| crystal | space group | case | functional | remark | result |
|---|---|---|---|---|---|
| Ba2Pd3In5 | Ibam | Zn in an interstitial position | r²SCAN | - | single-Zn insertion potential -0.28 V; volume occupied by a single inserted Zn atom 15.3 Å³; Δμ_tot of the cell upon incorporation of a single Zn atom 0.00 μB |
| PtSi64 | R-3m | Zn in an interstitial position | r²SCAN | - | single-Zn insertion potential -1.05 V; volume occupied by a single inserted Zn atom 10.0 Å³; Δμ_tot of the cell upon incorporation of a single Zn atom 0.00 μB |
| Sr2Pd6Ge | C2/m | Zn in an interstitial position | r²SCAN | - | single-Zn insertion potential -0.44 V; volume occupied by a single inserted Zn atom 22.1 Å³; Δμ_tot of the cell upon incorporation of a single Zn atom 0.00 μB |
| HgCd4S5 | R3m | interstitial Zn | r²SCAN+rVV10 | - | single-Zn insertion potential -0.28 V; volume occupied by a single inserted Zn atom 8.8 Å³; Δμ_tot of the cell upon incorporation of a single Zn atom 0.00 μB |
| Ta3Ga2N | P4_132 | Zn in an interstitial position | r²SCAN | - | single-Zn insertion potential -2.64 V; volume occupied by a single inserted Zn atom 20.1 Å³; Δμ_tot of the cell upon incorporation of a single Zn atom 0.00 μB |
| ScTaN2 | P6_3/mmc | Zn in an interstitial position | r²SCAN | with one N atom pushed out of its site | single-Zn insertion potential -4.96 V; volume occupied by a single inserted Zn atom 22.2 Å³ |
| Mg2As2O7·2H2O | P2_1/c | Zn in an interstitial position | r²SCAN | - | single-Zn insertion potential -0.11 V; volume occupied by a single inserted Zn atom 10.7 Å³; Δμ_tot of the cell upon incorporation of a single Zn atom 0.00 μB |